DFT results

At the DFT (r2SCAN) level, barium lead niobium oxide (Ba2PbNb2O8) (R-3m) (remark: doubtful: the cell and its end members may not have kept one structure) shows a ΔH_mix relative to Ba3Nb2O8 (R-3m) and Pb3Nb2O8 (R-3m) of 19.14 meV atom⁻¹.